Calculated properties

Formula, Symmetry, System, lab value, Method, Formation energy [eV/atom]
ScReB4, P6/mmm, -, -, r2SCAN, -0.44
La₂Sb₂AsTe, P4/nmm, -, -, r2SCAN+rVV10, -1.25
MgTe, F-43m, -, MgTe (phase not stated): formation enthalpy -50 kcal/mol (298 K), r2SCAN, -1.06
CuMoF4, I41md, -, -, r2SCAN+U, -2.18
FeCrRh₂O₆, R3, -, -, r2SCAN+U, -1.47
Ba₂CaAl₃Si₃, R32, -, -, r2SCAN, -0.43
A-site-ordered perovskite LuCu₃Fe₄O₁₂, -, -, -, PBE, -1.29
D022 NbAl₃, -, -, -, PBE, -0.42
beta-MnO2, P42/mnm, -, "formation enthalpy -520.9 kJ/mol (pyrolusite, 298 K)", PBE, -1.67
scheelite NaReO₄, -, -, "formation enthalpy -249.4 kcal/mol, or -1.803 eV/atom (298 K)", HSE06, -1.79
Cs₂Be₃S₄, Ibam, -, -, HSE06, -1.21
LiCo₂O₃, P-3m1, -, -, r2SCAN+U+rVV10, -1.41
Th₂NbVS₆, P2₁/c, -, -, r2SCAN, -1.82
LaTe, P6₃/mmc, -, "LaTe (Fm-3m): formation enthalpy -1.447 eV/atom (298 K, Knudsen effusion mass spectrometry)", r2SCAN+rVV10, -1.76
LiAlSiO₄, Pc, -, LiAlSiO4 (eucryptite): formation enthalpy -507.1 kcal/mol (298 K), HSE06, -2.88
NaCa₃LaSb₄, P2₁, non-spin-polarized, -, r2SCAN+rVV10, -1.14
LuMoO4(OH), P-1, -, -, r2SCAN, -2.56
Mn₂Fe₂Co, P4/nmm, -, -, r2SCAN, -0.08
MnAlOF₅, Pc, -, -, r2SCAN+U, -3.02
CsCrCl₃, Cc, -, -, r2SCAN+U, -1.78
K₅AuAs₂, P6₃/mmc, -, -, PBE, -0.45
BaSnH₃, C2/m, -, -, HSE06, -0.29
Ra₂CrWO₆, I4/mmm, -, -, r2SCAN+U+rVV10, -2.67
PbS, Ima2, -, PbS (Fm-3m): formation enthalpy -100.4 kJ/mol (298 K), PBE, -0.41